DFT results

Task: estimate the PBEsol on HSE06 geometries result for the B$_\text{Mg}$–Li$_\text{Mg}$ center in magnesium monoxide (MgO) [Fm$\bar{3}$m, No. 225] (charge +1, spin 1/2, about Cs symmetry, nucleus: Mg with 6 O at 2.04 to 2.14 Å, 2.14 Å from the atom with the most spin, mean of 2 alike) (remark: HSE06, which gave the structure, may spread the hole too far).
Answer: ²⁵Mg NQCC 1.13 MHz and atomic spin population (Voronoi partitioning) -0.003 electrons